L10 NiCo was studied in r2SCAN meta-GGA, where its elastic shear modulus equals 91 GPa and its Young's modulus E equals 240 GPa. As measured, NiCo (fcc, Fm-3m) has a shear modulus of 69.6 GPa and a Young's modulus of 183.4 GPa (tensile test).